Within SevenNet-0+D3(BJ) (machine-learned potential), a neutral niobium vacancy in NaBa3NbO6 [R-3c] (44-atom supercell, referenced to the pure elements) is found to have a formation enthalpy of 14.9 eV.
Within DFT (r2SCAN), a neutral Al-on-Pt antisite in BaPtAl6 [P4/mmm] (32-atom cell, from the pure elements) is found to have a formation enthalpy of 3.1 eV.
Within DFT (PBEsol), a neutral bromine vacancy in CsSrSbBr6 [P312] (27-atom supercell, referenced to the pure elements) is found to have a formation enthalpy of 2.6 eV.
The neutral lithium interstitial in HgBa2CuO4 [P4/mmm] (32-atom supercell, referenced to the pure elements) was studied in DFT (r2SCAN), where its formation enthalpy equals -0.4 eV.
Within DFT (PBEsol), a neutral platinum-on-magnesium antisite (next to 7 Pt and 1 Rh) in Mg3RhPt2 [P-3m1] (48-atom supercell, referenced to the pure elements) is found to have a formation enthalpy of 1.8 eV.
Within DFT (r2SCAN), a neutral tellurium-on-phosphorus antisite in CoPTe [Pmn21] (24-atom supercell, referenced to the pure elements) is found to have a formation enthalpy of 1.2 eV.
Within optB88-vdW, a neutral Pd vacancy in Mg2Pd [I41/amd] (48-atom cell, Mg-rich) (remark: doubtful: it includes the strain energy of another functional's geometry) is found to have a formation enthalpy of 0.3 eV.
Within hybrid DFT (HSE06), the neutral carbon interstitial in ScZnGaAl [Pmmm] (32-atom supercell, referenced to the pure elements) (remark: doubtful: it includes the strain energy of another functional's geometry) is found to have a formation enthalpy of 1.0 eV.
A neutral hafnium interstitial in BaHfAs2 [P63/mmc] (32-atom supercell, referenced to the pure elements) was studied in WC (remark: doubtful: it includes the strain energy of another functional's geometry), where its formation enthalpy equals 1.4 eV.
Within PET-OMat-S (machine-learned potential), a neutral Ba vacancy in BaHg2 [Imma] (24-atom cell, Ba-rich) is found to have a formation enthalpy of 1.8 eV.
A neutral rhodium vacancy in NiRh2Al3 [P-3m1] (36-atom supercell, referenced to the pure elements) was studied in DFT (r2SCAN), where its formation enthalpy equals 1.7 eV.
Within hybrid DFT (HSE06), a neutral fluorine vacancy in RbFeGaF6 [P312] (27-atom supercell, referenced to the pure elements) (remark: doubtful: it includes the strain energy of another functional's geometry) is found to have a formation enthalpy of 6.2 eV.
Within DFT (r2SCAN), a neutral Pb vacancy (site 2 of 3) in Pb3SnS2Se2 [Pmm2] (32-atom cell, from the pure elements) is found to have a formation enthalpy of 2.2 eV.
A neutral arsenic vacancy (site 1 of 3) in ordered In0.5Ga0.5As0.5Sb0.5 [Pmm2] (24-atom supercell, referenced to the pure elements) was studied in DFT (PBEsol), where its formation enthalpy equals 2.1 eV.
Within DFT (PBEsol), a neutral iridium-on-nickel antisite (next to 1 Ir and 11 Ni) in IrNi8 [I4/mmm] (27-atom simulation cell, Ni-rich chemical potentials) is found to have a formation enthalpy of 0.1 eV.
Within PET-OMat-S (machine-learned potential), the neutral hydrogen interstitial in Zr4C3Si [P63/mmc] (64-atom supercell, referenced to the pure elements) is found to have a formation enthalpy of -0.1 eV.
Within hybrid DFT (HSE06), a neutral zinc vacancy (4-fold site) in Ba2PdZn3Ga4 [P-4m2] (30-atom supercell, referenced to the pure elements) (remark: doubtful: it includes the strain energy of another functional's geometry) is found to have a formation enthalpy of 0.9 eV.
A neutral aluminum vacancy (12-fold site) in V2Al3 [C2/m] (30-atom simulation cell, V-rich chemical potentials) was studied in DFT (PBEsol), where its formation enthalpy equals 2.0 eV.
A neutral C interstitial in Y5AgCu2 [I4/mcm] (32-atom cell, from the pure elements) was studied in SevenNet-l3i5 (machine-learned potential), where its formation enthalpy equals -0.3 eV.
A neutral carbon vacancy (next to 6 Ta) in TaWC [P-3m1] (48-atom supercell, referenced to the pure elements) was studied in hybrid DFT (HSE06) (remark: doubtful: it includes the strain energy of another functional's geometry), where its formation enthalpy equals 3.5 eV.
A neutral H interstitial in Pt4S4Se3Te [P3m1] (36-atom cell, from the pure elements) was studied in DFT (r2SCAN) (remark: doubtful: it includes the strain energy of another functional's geometry), where its formation enthalpy equals 0.5 eV.
The neutral hydrogen interstitial in CaAu2 [Imma] (24-atom simulation cell, Ca-rich chemical potentials) was studied in DFT (r2SCAN), where its formation enthalpy equals 0.4 eV.
Within HSE06+D3(BJ), the neutral oxygen interstitial in ordered HfS0.4Se1.2Te0.4 [P3m1] (45-atom supercell, referenced to the pure elements) (remark: doubtful: it includes the strain energy of another functional's geometry) is found to have a formation enthalpy of -2.2 eV.
Within PET-OMat-S (machine-learned potential), a neutral germanium interstitial in Sr2GeO4 [I4/mmm] (35-atom supercell, referenced to the pure elements) is found to have a formation enthalpy of 5.3 eV.